Computed values

| compound | case | functional | remark | log10 of the uptake rate on Mo(110) over that on dried SiO2 (250 °C) |
|---|---|---|---|---|
| bare Mo(110) versus dried amorphous SiO2, with strained, exposed Si and 1.4 free OH per nm² | initial uptake of MoO2Cl2 after the inhibitor (dimethylamino)trimethylsilane (100 Pa; a full layer wherever it stays), precursor at 10 Pa | transition-state theory on rev-vdW-DF2//r2SCAN+rVV10 (no better than guessing on published processes) | this method missed its lab check on sticking probabilities; first steps on ideal surfaces, not a film's selectivity; one patch of a glass that a learned potential made; the slab has a lower form; this approach missed its lab check on selectivity; uptake on Mo(110) may be too high | 6.5 |